PBEsol gives the neutral Ag vacancy (VAg) (site 5 of 5) in Ag₄In (P6̄m2, #187) (supercell size: 40 atoms) a mean outward displacement of first-shell atoms from the defect site of -0.029 Å and a largest displacement of a host atom of 0.059 Å.
PBE predicts that a neutral Si-on-Hf antisite defect (SiHf) in HfSiO₄ (hafnium(IV) silicate) (F4̄3m, #216) (supercell size: 24 atoms) has a mean outward displacement of first-shell atoms from the defect site of -0.258 Å and a largest displacement of a host atom of 0.258 Å.
PBEsol predicts that a neutral Ir-on-Zn antisite in CaHfIrZn (F-43m) (32-atom cell) has a mean outward displacement of first-shell atoms from the defect site of -0.039 Å and a largest displacement of a host atom of 0.099 Å.
r2SCAN+rVV10 gives a neutral W-on-Se antisite in 2H-WSe2 (P63/mmc) (24-atom cell) a mean outward displacement of first-shell atoms from the defect site of -0.155 Å and a largest displacement of a host atom of 0.156 Å.
PBE gives a neutral Pb vacancy in PbSnSeTe (R3m) (28-atom cell) a mean outward displacement of first-shell atoms from the defect site of 0.107 Å and a largest displacement of a host atom of 0.224 Å.
PBEsol predicts that a neutral Co-on-Ag antisite defect (CoAg) (next to 7 Ag, 3 Co and 2 Cu) in CoAg₂Cu (Cm, #8) (supercell size: 24 atoms) has a mean outward displacement of first-shell atoms from the defect site of -0.073 Å and a largest displacement of a host atom of 0.181 Å.
PBEsol gives a neutral C vacancy (site 2 of 4) in Zr2Ta5C7 (C2/m) (28-atom cell) a mean outward displacement of first-shell atoms from the defect site of 0.067 Å and a largest displacement of a host atom of 0.108 Å.
r²SCAN gives a neutral C-on-N antisite defect (CN) in Hf₂ZrCN₂ (P3̄m1, #164) (supercell size: 24 atoms) a mean outward displacement of first-shell atoms from the defect site of -0.012 Å and a largest displacement of a host atom of 0.016 Å.
r²SCAN gives a neutral As-on-Sb antisite defect (AsSb) (site 2 of 2) in GaAl₃Sb₂As₂ (Pm, #6) (supercell size: 32 atoms) a mean outward displacement of first-shell atoms from the defect site of -0.144 Å and a largest displacement of a host atom of 0.154 Å.
PBE gives a neutral Tl vacancy in rock-salt TlBr (Fm-3m) (32-atom cell) a mean outward displacement of first-shell atoms from the defect site of 0.082 Å and a largest displacement of a host atom of 0.086 Å.
rev-vdW-DF2 predicts that a neutral Mo vacancy (site 2 of 2) in W2Mo2SeTe7 (P3m1) (36-atom cell) has a mean outward displacement of first-shell atoms from the defect site of -0.087 Å and a largest displacement of a host atom of 0.104 Å.
PBE+D3(BJ) predicts that a neutral Mo-on-W antisite in WMoS3Te (P3m1) (24-atom cell) has a mean outward displacement of first-shell atoms from the defect site of -0.004 Å and a largest displacement of a host atom of 0.010 Å.
r²SCAN gives the neutral N vacancy (VN) (site 3 of 3) in Zr₆CN₅ (P3̄m1, #164) (supercell size: 36 atoms) a mean outward displacement of first-shell atoms from the defect site of 0.054 Å and a largest displacement of a host atom of 0.061 Å.
r²SCAN gives the neutral Ge vacancy (VGe) in HfGe₂Si₃N₈ (C2, #5) (supercell size: 28 atoms) a mean outward displacement of first-shell atoms from the defect site of -0.289 Å and a largest displacement of a host atom of 1.188 Å.
PBEsol gives the neutral Sc vacancy (VSc) in ordered Sc₀.₅Al₀.₅N (R3̄m, #166) (supercell size: 28 atoms) a mean outward displacement of first-shell atoms from the defect site of 0.085 Å and a largest displacement of a host atom of 0.090 Å.
PBE gives a neutral Si-on-Sn antisite defect (SiSn) in ordered Sn₀.₃₇₅Si₀.₁₂₅Ge₀.₅ (P4̄3m, #215) (supercell size: 32 atoms) a mean outward displacement of first-shell atoms from the defect site of -0.182 Å and a largest displacement of a host atom of 0.182 Å.
PBEsol predicts that the neutral Ga vacancy (VGa) (site 1 of 2) in ordered Ga₀.₇₅Al₀.₂₅As (Amm2, #38) (supercell size: 32 atoms) has a mean outward displacement of first-shell atoms from the defect site of -0.258 Å and a largest displacement of a host atom of 0.278 Å.
PBE gives a neutral Nb-on-Al antisite defect (NbAl) in Nb₂AlC MAX phase (supercell size: 32 atoms) a mean outward displacement of first-shell atoms from the defect site of 0.021 Å and a largest displacement of a host atom of 0.061 Å.
PBEsol gives the neutral Zr vacancy (VZr) in ordered Hf₀.₅Zr₀.₅N (P6̄m2, #187) (supercell size: 36 atoms) a mean outward displacement of first-shell atoms from the defect site of 0.092 Å and a largest displacement of a host atom of 0.094 Å.
PBE+D3(BJ) gives a neutral W-on-Mo antisite defect (WMo) (site 2 of 3) in WMo₃S₆Se₂ (P3m1, #156) (supercell size: 36 atoms) a mean outward displacement of first-shell atoms from the defect site of 0.003 Å and a largest displacement of a host atom of 0.004 Å.
PBEsol gives a neutral Ag-on-Mg antisite in MgAgSb (I-4m2) (under +1.2% of biaxial strain in the (001) plane, 24-atom cell) a mean outward displacement of first-shell atoms from the defect site of 0.006 Å and a largest displacement of a host atom of 0.051 Å.
r²SCAN predicts that a neutral N vacancy (next to 5 Mo and 1 Ru) in Mo2RuN3 (Cc) (36-atom cell) has a mean outward displacement of first-shell atoms from the defect site of -0.028 Å and a largest displacement of a host atom of 0.141 Å.
PBEsol predicts that the neutral O vacancy (VO) (next to 1 Al and 1 Ta) in STAS (Sr₃Al₃Si₂TaO₁₄) (supercell size: 46 atoms) has a mean outward displacement of first-shell atoms from the defect site of -0.081 Å and a largest displacement of a host atom of 0.212 Å.
PBEsol gives a neutral As-on-Ga antisite defect (AsGa) (next to 4 P) in Ga₂AlP₂As (Imm2, #44) (supercell size: 30 atoms) a mean outward displacement of first-shell atoms from the defect site of 0.138 Å and a largest displacement of a host atom of 0.148 Å.
rev-vdW-DF2 predicts that a neutral W-on-S antisite defect (WS) (site 2 of 3) in TaWS₃Te (P3m1, #156) (supercell size: 24 atoms) has a mean outward displacement of first-shell atoms from the defect site of -0.248 Å and a largest displacement of a host atom of 0.310 Å.
PBE predicts that a neutral Al-on-Ga antisite defect (AlGa) in CuAu-I Al₀.₅Ga₀.₅As (supercell size: 64 atoms) has a mean outward displacement of first-shell atoms from the defect site of -0.008 Å and a largest displacement of a host atom of 0.008 Å.
PBEsol gives the neutral Cl vacancy (VCl) in rock salt silver monochloride (Fm3̄m, #225) (supercell size: 32 atoms) a mean outward displacement of first-shell atoms from the defect site of -0.720 Å and a largest displacement of a host atom of 0.720 Å.
PBE predicts that the neutral N vacancy (VN) (site 5 of 6) in InGa₄AlN₆ (P3m1, #156) (supercell size: 36 atoms) has a mean outward displacement of first-shell atoms from the defect site of 0.029 Å and a largest displacement of a host atom of 0.174 Å.
r²SCAN gives the neutral Li vacancy (VLi) (site 1 of 6) in Li₇Pb₂ (Cmmm, #65) (supercell size: 36 atoms) a mean outward displacement of first-shell atoms from the defect site of -0.203 Å and a largest displacement of a host atom of 0.344 Å.
PBEsol predicts that the neutral N vacancy (VN) (next to 6 Sc) in ordered Sc₀.₇₅In₀.₂₅N (P4/mmm, #123) (supercell size: 32 atoms) has a mean outward displacement of first-shell atoms from the defect site of 0.077 Å and a largest displacement of a host atom of 0.104 Å.
r²SCAN predicts that the neutral Si vacancy (VSi) (4-fold site) in γ-trisilicon tetranitride (supercell size: 28 atoms) (remark: doubtful: the cell, or its vacuum, may be too small for this result) has a mean outward displacement of first-shell atoms from the defect site of 0.318 Å and a largest displacement of a host atom of 0.333 Å.
PBE gives the neutral N vacancy (VN) (site 3 of 3) in ordered Ta₀.₂Nb₀.₈N (P6̄m2, #187) (supercell size: 40 atoms) a mean outward displacement of first-shell atoms from the defect site of 0.016 Å and a largest displacement of a host atom of 0.021 Å.